{"formula": "Y3Pt2Ga9", "sg": "Immm, #71", "xc": "DFT (r2SCAN)", "elastic constant C11 [GPa]": 178, "elastic constant C12 [GPa]": 59.2, "elastic constant C13 [GPa]": 64.5, "elastic constant C22 [GPa]": 145, "elastic constant C23 [GPa]": 61.5, "elastic constant C33 [GPa]": 204}